Simulation summary

| formula | symmetry | system | functional | substitution energy [eV] |
|---|---|---|---|---|
| hexagonal YGaO3 | P63cm | Mn at the Ga position (Mn(Ga)), 1 of 6 replaced | optPBE-vdW | 0.27 |
| ordered AlP0.75As0.25 | P3m1 | Sb at the As position (Sb(As)), 1 of 4 replaced | rMS-RPBEl | 1.25 |